Computed values

Crystal & Space group & Case & Method & Remark & Result \\
\hline
Pt2AgCu3 & P4/mmm & - & PET-OMat-S (machine-learned potential) & - & volume 14.1 Å³/atom \\
tetragonal La$_{4}$O$_{3}$ & I4/mmm & - & HSE06 hybrid DFT & doubtful: it includes the strain energy of another functional's geometry & energy of formation -2.46 eV/atom \\
tetragonal VMnAl$_{2}$ & P4/mmm & - & DFT (PBEsol) & - & net moment 0.56 μB/atom \\
orthorhombic Hf$_{3}$GeO & Cmcm & +2.4% uniaxial strain along [100] & r2SCAN meta-GGA & doubtful: two programs disagree under PBEsol & extinction coefficient at 589 nm 2.840 \\